First-principles data

rhombohedral ZnHOF (R3m, no. 160), initial symmetry: Cm (No. 8) / r2SCAN / total energy with respect to the R3m structure 0.00 meV atom⁻¹
wurtzite MgTe (P63mc) / r2SCAN / total energy with respect to the R3m structure -0.48 meV atom⁻¹
rhombohedral SnHfO3 (R-3c, no. 167) / HSE06 (remark: doubtful: it includes the strain energy of another functional's geometry) / total energy with respect to the R3m structure 107.9 meV atom⁻¹
MgZnS2 (I-42d) / PBEsol / total energy with respect to the R3m structure -8.68 meV atom⁻¹